{"formula": "single gas-phase pair of neutral O and Hg atoms", "case": "lowest electronic state found, relative to the separated-atom limit", "xc": "scalar-relativistic Hartree-Fock", "remark": "not checked against measurements", "V(r = 1.8 Å) [eV]": 1.762, "V(r = 2 Å) [eV]": 0.872}
{"formula": "amorphous In-Zn oxide (In:Zn = 1:2)", "case": "In atom (neighbours O at 2.13, 2.14 and 2.15 Å; nearest metal Zn at 2.84 Å; 4.09 Å from the defect) with the most spin in its sphere at an O vacancy holding one H (charge 0; as H on metal; the missing O was bonded to 4 Zn; nearest metals Zn at 1.7 Å, Zn at 1.8 Å, Zn at 2.3 Å, Zn at 3.2 Å and Zn at 3.4 Å)", "xc": "HSE06 on r²SCAN geometries", "remark": "not checked against measurements; a learned potential made the glass; this method's Ga and In couplings were 30 to 70% too small in two measured radicals; the isotropic part lacks core polarization; this form is never the stable one in HSE06", "¹¹⁵In Fermi contact hyperfine coupling [MHz]": 5795, "weakest principal hyperfine coupling to the indium-115 nucleus [MHz]": 5698, "A_mid(¹¹⁵In) (hyperfine principal value of intermediate magnitude) [MHz]": 5706, "principal ¹¹⁵In hyperfine coupling constant of greatest magnitude [MHz]": 5982}
{"formula": "amorphous multicomponent oxide with In, Ga and Zn cations in a mole ratio of 1:3:2", "case": "Zn atom (neighbours O at 1.96, 1.96, 2.11 and 2.28 Å; nearest metal Zn at 2.74 Å; 1.66 Å from the defect) at an O vacancy (charge +1; the missing O was bonded to 1 In, 1 Ga and 1 Zn; nearest metals Zn at 1.7 Å, Ga at 1.9 Å, In at 2.6 Å, Ga at 3.0 Å and Ga at 3.0 Å)", "xc": "DFT (r2SCAN)", "remark": "a learned potential made the glass; this form is never the stable one in HSE06", "integrated s spin density within the atom's PAW sphere [electrons]": 0.031, "p-projected spin density integrated over the atomic PAW sphere [electrons]": 0.026, "d-projected spin population within the atomic PAW sphere [electrons]": 0.009}
{"formula": "gas-phase reaction SiH3OCH(CH2N(CH3)2)(CH3) → CH3N(CH3)CH2C(CH3)O + SiH4", "xc": "RPBE//PBE0-D3(BJ)", "remark": "not checked against measurements", "heat of reaction, ΔH, at 298 K [kJ/mol]": 85.1}
{"formula": "Ir(cyclo[CCHCHCHCH]) adsorbed on Ir(211)", "xc": "r²SCAN+rVV10//rev-vdW-DF2", "remark": "the same calculation in rev-vdW-DF2 missed its lab check", "formation energy E_f with respect to solid iridium and gaseous CH₄ and H₂ [eV]": 4.71}
{"formula": "gas-phase MoOCl₃···AlH₃ adduct formed prior to ligand exchange to MoH(O)Cl₂ and AlH₂Cl", "case": "total electron spin 1/2", "xc": "ωB97M-V//ωB97X-D3(BJ)", "remark": "not checked against measurements", "enthalpy minus the summed enthalpies of the isolated reactants, all at 298 K [kJ/mol]": -116.8}
{"formula": "hexagonal lanthanum(III) oxide", "case": "Sb_{La}, lowest-energy configuration for each charge state", "xc": "hybrid DFT (HSE06)", "remark": "not checked against measurements", "algebraically smallest eigenvalue of Pij, the elastic dipole tensor, in the 0 charge state (positive if the crystal expands) [eV]": -1.5, "intermediate eigenvalue of the elastic dipole tensor in charge state 0 (positive for lattice expansion) [eV]": -1.5, "largest eigenvalue of the defect force-dipole tensor at charge 0 (positive when the defect expands the lattice) [eV]": 0.3}
{"formula": "Al(CH₃)₃ adsorbate on the Al/Ni-terminated NiAl(110) facet", "xc": "detailed balance with unit sticking on r²SCAN+rVV10//rev-vdW-DF2", "remark": "the same calculation in rev-vdW-DF2 missed its lab check on binding energies", "log10(k_des/s⁻¹) at 200 °C": 6.8, "log10(k_des/s⁻¹) at 300 °C": 8.6, "log10(k_des/s⁻¹) at 400 °C": 9.9}
{"formula": "gas-phase reaction HN(CH3)2 + cyclo[OSiH2OSiH2OSiH2OSiH2] → CH3N(CH3)SiH2OSiH2OSiH2OSiH2OH", "case": "second reactant: a molecular model of a siloxane ring of four Si; surface modeled: silica", "xc": "PW6B95-D3(BJ)//ωB97X-D3(BJ)", "remark": "not checked against measurements", "activation enthalpy at 298 K relative to the separated reactants on the singlet surface [kJ/mol]": 83.9}
{"formula": "polar orthorhombic (Pca21) HfO₂ with Ce on 6.25% of the cation sites", "case": "ε = +2% (biaxial), (111) film, Hf₃₀Ce₂O₆₄ SQS supercell, uniform P reversal, oxygen moving across the cation planes via a Pbcm structure", "xc": "r²SCAN+rVV10", "remark": "this method missed its lab check; real films switch at far lower fields", "intrinsic switching field from the maximum slope of the energy path, forward [MV/cm]": 17.3, "backward intrinsic coercive field (maximum-slope estimate from the switching path) [MV/cm]": 17.6}
{"formula": "OH(a) → H(a) + O(a) on the (111) face of rhodium precovered with oxygen at 7.9 atoms/nm²", "case": "supercell area of 1.01 nm²", "xc": "rev-vdW-DF2", "remark": "this method missed its lab check on clean surfaces' barriers; the layer rearranges into a higher form than its reference, and a lower one may exist; the search may have missed a lower arrangement of the layer", "ETS − EIS, with the adsorbed reactant as initial state [eV]": 1.44, "reverse Ea relative to isolated adsorbed products [eV]": 1.09, "difference in gas-referenced transition-state energy between the covered and clean surfaces (covered − clean) [eV]": 1.22}
{"formula": "hafnium-doped wurtzite AlN (6.25% of the cation sites) with 2.08% compensating cation vacancies", "case": "(0001) film, biaxial strain ε = +3%, one quasi-random cation arrangement in an Al₄₄Hf₃N₄₈ cell", "xc": "r²SCAN+rVV10", "remark": "not checked against measurements", "unit-cell dimension a [Å]": 3.233, "c-axis lattice parameter [Å]": 4.881}
{"formula": "amorphous InGaZnO4", "case": "hydroxyl's H at interstitial H (charge +1)", "xc": "LAK on r²SCAN geometries", "remark": "such values missed their lab check, which had only other elements; a learned potential made the glass; some sites aren't minima in HSE06; some sites include a lasting rearrangement of the glass", "²H C_Q magnitude (mean of 61 sites) [MHz]": 0.238, "minimum magnitude of the ²H quadrupolar coupling constant C_Q over 61 sites [MHz]": 0.112, "magnitude of the ²H NQCC C_Q, highest of 61 sites [MHz]": 0.312, "²H NQCC (C_Q) magnitude scatter (1σ, N = 61 sites) [MHz]": 0.041, "mean abs(C_Q) for ²H over the 4 sites whose O is coordinated to 1 Ga + 1 Zn [MHz]": 0.250, "mean abs(C_Q) for ²H over the 7 sites whose O is coordinated to 1 Ga + 2 Zn [MHz]": 0.242}
{"formula": "amorphous Al₂O₃ with 7.2 OH/nm²", "case": "reaction O-H* + AlMe2(OiPr) → O-AlMe2* + iPrOH (AlMe2(OiPr) = isopropoxodimethylaluminium) at a full inhibitor layer of aniline (bound by aniline + OH* → C6H6N* + H2O; 4.5 per nm²), surface cell area 1.11 nm²", "xc": "r²SCAN+rVV10", "remark": "not checked against measurements; one patch of a glass that a learned potential made; the slab has a lower form", "reaction energy before product desorption, relative to the separated reactants [eV]": -0.65, "reaction energy from the separated reactants to the separated products [eV]": -0.61}
{"formula": "elementary step Si₂H₆(ads) + F(ads) → SiH₃SiH₂(ads) + HF(ads) on the Si-terminated (110) surface of Mo₃Si", "xc": "harmonic transition-state theory on RPBE//rev-vdW-DF2", "remark": "an adsorbate has partly split", "200 °C forward rate constant per site at unit coverages, log10(k/s⁻¹)": -1.0, "300 °C forward rate constant per site at unit coverages, log10(k/s⁻¹)": 1.5, "400 °C forward rate constant per site at unit coverages, log10(k/s⁻¹)": 3.2, "300 °C reverse rate constant per site at unit coverages, log10(k/s⁻¹)": 6.2}
{"formula": "gaseous RhF4", "case": "name: rhodium tetrafluoride", "xc": "r²SCAN-D4//ωB97X-D3(BJ)", "remark": "not checked against measurements; a ground state's spin is unsure", "adiabatic ionisation potential (AIP) [eV]": 12.30}